orthorhombic-phase Hf₀.₅Zr₀.₅O₂ layer contacted on both sides by W(001), with oxygen added at 6.0 atoms nm⁻², W atom (bonded to 1 O at 2.02 Å and 9 W at 2.57 to 3.42 Å; in the electrode's outer plane that the polarization points towards) in a stack | LAK ΔSCF on r²SCAN geometries (remark: atoms' shifts narrowly missed their lab check; one small model of the interface; the stack has a lower, rebuilt form) | XPS binding energy of W 4f7/2 with respect to the Fermi level, calibrated to a single experimental line 31.06 eV | W 4f core-level shift (CLS) with respect to the mean line inside the electrode 0.03 eV
cubic Y₂O₃ [Ia-3], diffusion of Y-site B via Y vacancies, path: the lowest for long-range travel, charge -3 | DFT (PBEsol) (remark: a rival form or path lies close; not checked against measurements) | lowest principal component of the activation elastic dipole tensor, transition state minus the orientation average of the ground state (positive if the crystal expands) -10.8 eV | intermediate principal component of the activation elastic dipole, saddle point minus orientation-averaged ground state (positive if it expands the crystal) 2.9 eV | ΔP_max, largest principal elastic dipole of the transition state after subtracting the orientation-averaged ground-state dipole (positive for dilatation of the crystal) 20.3 eV
amorphous phase of In-Ga-Zn-O with 3:1:2 cation stoichiometry, Ga atom (bonded to 4 O; 1.94 Å from the defect) at an O vacancy (charge +2; the missing O was bonded to 1 In, 1 Ga and 2 Zn; nearest metals Ga at 1.9 Å, In at 2.4 Å, Zn at 2.4 Å, Zn at 2.9 Å and Zn at 3.0 Å) | DFT (r2SCAN) (remark: not checked against measurements; a learned potential made the glass; includes a lasting rearrangement of the glass; without the cell's charged background, about 0.2 eV higher per unit of positive charge; with the core hole its sign may differ) | initial-state contribution to the Ga 1s binding energy shift from the average over Ga atoms in the defect-free film 0.29 eV | initial-state ΔBE(Ga 1s) vs. the same atom without the defect 0.24 eV
gaseous ReOCl2, name: dichlorooxorhenium | ωB97M-V//ωB97X-D3(BJ) | Re 5d contribution to the orbital from which the electron is removed in vertical ionisation 73 % | Re 6s contribution to the orbital from which the electron is removed in vertical ionisation 22 % | root-mean-square radius of the orbital emptied on vertical ionisation 1.3 angstrom